Simulation summary

Within SOGGA11, trigonal Hf2MoSiC4 in P3m1 (P3m1 ordered phase, 30% dissimilar pairs) is found to have a D(E) averaged from about 0.4 eV below to about 0.4 eV above E_F of 0.345 states/eV per atom.
trigonal NbGeC2 in P3m1 (+2% equibiaxial strain in (0001)) was studied in LDA, where its D(E) averaged from about 0.4 eV below to about 0.4 eV above E_F equals 0.322 states/eV per atom, its E_strain equals 10.57 meV atom⁻¹ and its average in-plane stress (σ_xx + σ_yy)/2 (tensile > 0) equals 7.258 GPa.
Ru4Nb3C6 in R-3m was studied in PBEsol, where its D(E) averaged from about 0.4 eV below to about 0.4 eV above E_F equals 0.467 states/eV per atom.
monoclinic ordered SnS1.5Te0.25Se0.25 in Pm (same cell size and shape as W4S6TeSe) was studied in rev-vdW-DF2, where its D(E) averaged from about 0.4 eV below to about 0.4 eV above E_F equals 0.396 states/eV per atom.
tetragonal ordered SrAu5Al0.5Ga0.5 in P-4m2 (uniaxial [001] strain of -3%) was studied in PBEsol, where its D(E) averaged from about 0.4 eV below to about 0.4 eV above E_F equals 0.341 states/eV per atom and its uniaxial normal stress (compression negative) equals -5.086 GPa.
Cu4Ag2PdIn3Sn2 in Pm (+2% uniaxial strain along [001]) was studied in HSE12s, where its D(E) averaged from about 0.4 eV below to about 0.4 eV above E_F equals 0.292 states/eV per atom.
cubic Nb8Ti3AlMo4 in Pm-3m was studied in PBEsol, where its D(E) averaged from about 0.4 eV below to about 0.4 eV above E_F equals 1.112 states/eV per atom.
orthorhombic Mg3Y3Hg3TlIn2 in Imm2 (+0.75% [010]/[001] shear strain) was studied in r2SCAN, where its D(E) averaged from about 0.4 eV below to about 0.4 eV above E_F equals 0.307 states/eV per atom, its E_strain equals 0.084 meV atom⁻¹ and its shear stress equals 0.160 GPa.
tetragonal MnFeGe2 in P4/mmm (P4/mmm ordered phase, 67% dissimilar pairs) was studied in BEEF-vdW, where its D(E) averaged from about 0.4 eV below to about 0.4 eV above E_F equals 0.780 states/eV per atom, its spin polarization around the Fermi energy equals -32.36 % and its maximum atom-resolved spin moment equals 0.966 μB.
rhombohedral V3Cr4 in R-3 was studied in optB88-vdW, where its D(E) averaged from about 0.4 eV below to about 0.4 eV above E_F equals 0.868 states/eV per atom.
monoclinic Cu4Ag2Al9 in C2/m was studied in PBEsol, where its D(E) averaged from about 0.4 eV below to about 0.4 eV above E_F equals 0.325 states/eV per atom and its configurational energy (C2 ordering taken as zero) equals 3.128 meV atom⁻¹.
tetragonal MnFe2PtNi2 in P4mm was studied in LDA (remark: doubtful), where its D(E) averaged from about 0.4 eV below to about 0.4 eV above E_F equals 1.194 states/eV per atom and its maximum atom-resolved spin moment equals 2.546 μB.